At the r2SCAN+rVV10 level, W₂RhAl₅ (P4/mmm, #123) shows a density of electronic states g(E) within roughly 0.2 eV on either side of the Fermi level of 0.595 states/eV per atom. According to PBEsol, Zr₃NbN₄ (Pm3̄m, #221) (same cell size and shape as Ti₃NbN₄) has a density of electronic states g(E) within roughly 0.2 eV on either side of the Fermi level of 0.319 states/eV per atom. According to r2SCAN, TaB (Cmcm, #63) has a density of electronic states g(E) within roughly 0.2 eV on either side of the Fermi level of 0.198 states/eV per atom, a Fermi-surface average of vF of 6.796 10⁵ m/s, a Drude ħω_p (rms average over x, y and z) of 5.171 eV and a ρ × λ (directional average) of 14.29 10⁻¹⁶ Ω m². At the PBE level, CaGa (Cmcm) (on the lattice of CaSi) shows a density of electronic states g(E) within roughly 0.2 eV on either side of the Fermi level of 0.694 states/eV per atom and a Fermi-surface average of vF of 3.986 10⁵ m/s. At the PBE level, TiWN₂ (P6̄m2, #187) shows a density of electronic states g(E) within roughly 0.2 eV on either side of the Fermi level of 0.211 states/eV per atom and a Fermi-surface average of vF of 2.361 10⁵ m/s. At the r2SCAN level, Li₂AuSn (F4̄3m, #216) shows a density of electronic states g(E) within roughly 0.2 eV on either side of the Fermi level of 0.244 states/eV per atom and a Fermi-surface average of vF of 10.94 10⁵ m/s. At the r2SCAN level, LaIn₃ (Pm3̄m, #221) (uniaxially strained by +4.5% along [110]) shows a density of electronic states g(E) within roughly 0.2 eV on either side of the Fermi level of 0.491 states/eV per atom and a uniaxial tensile stress (negative in compression) of 2.905 GPa. According to PBEsol, Hf₂TaC₃ (P3̄m1, #164) has a density of electronic states g(E) within roughly 0.2 eV on either side of the Fermi level of 0.233 states/eV per atom, a Drude ħω_p (rms average over x, y and z) of 5.215 eV, an ωp (basal plane) of 5.214 eV, a free-carrier plasma energy in the c direction of 5.218 eV, a ρ × λ (directional average) of 13.28 10⁻¹⁶ Ω m² and a basal-plane ρλ of 13.26 10⁻¹⁶ Ω m². At the PW91 level, B1 ScN shows a density of electronic states g(E) within roughly 0.2 eV on either side of the Fermi level of 0.021 states/eV per atom. At the LDA level, YCo2Ge2 (I4/mmm) shows a density of electronic states g(E) within roughly 0.2 eV on either side of the Fermi level of 0.657 states/eV per atom. According to PBEsol, AlB2-type YB2 (P6/mmm) (+0.75% biaxial strain in the (10-10) plane) has a density of electronic states g(E) within roughly 0.2 eV on either side of the Fermi level of 0.334 states/eV per atom, a Fermi-surface average of vF of 6.000 10⁵ m/s, a Drude ħω_p (rms average over x, y and z) of 5.253 eV, a ρ × λ (directional average) of 11.26 10⁻¹⁶ Ω m², an E_strain of 1.797 meV atom⁻¹ and a mean biaxial stress (tension positive) of 3.112 GPa. According to AM05, antiperovskite La3InN (Pm-3m) has a density of electronic states g(E) within roughly 0.2 eV on either side of the Fermi level of 0.493 states/eV per atom. At the PBE level, ordered CdS₀.₅Te₀.₅ (R3̄m, #166) shows a density of electronic states g(E) within roughly 0.2 eV on either side of the Fermi level of 0.255 states/eV per atom and a Fermi-surface average of vF of 4.710 10⁵ m/s. At the rev-vdW-DF2 level, TaMo₂ (Fmmm, #69) shows a density of electronic states g(E) within roughly 0.2 eV on either side of the Fermi level of 0.516 states/eV per atom and a Fermi-surface average of vF of 7.731 10⁵ m/s. At the PBEsol level, Al₄PN₃ (R3m, #160) shows a density of electronic states g(E) within roughly 0.2 eV on either side of the Fermi level of 0.138 states/eV per atom, a modulus of rigidity (Hill average) of 66.03 GPa, a Young's modulus (Voigt–Reuss–Hill average) of 172.4 GPa, an elastic stiffness coefficient c11 of 246.5 GPa, an elastic stiffness coefficient c12 of 74.98 GPa and an elastic stiffness coefficient c13 of 91.41 GPa. According to BLYP, B1 YAs has a density of electronic states g(E) within roughly 0.2 eV on either side of the Fermi level of 0.094 states/eV per atom.